lanthanum copper tin selenide (La3CuSnSe7) [P63, No. 173] by r²SCAN+rVV10 and r²SCAN -> largest longitudinal e 1.02 C/m², largest longitudinal d 31.4 pC/N, largest shear d 36.0 pC/N, size of hydrostatic d 3.7 pC/N, largest longitudinal g 146 mV m/N, largest thickness coupling k2 8.1 %
ordered In0.25Ga0.75N [Cm, No. 8] by r²SCAN -> largest longitudinal e 0.79 C/m², largest longitudinal d 3.3 pC/N, largest shear d 6.1 pC/N, size of hydrostatic d 0.4 pC/N, largest longitudinal g 33.2 mV m/N, largest thickness coupling k2 1.7 %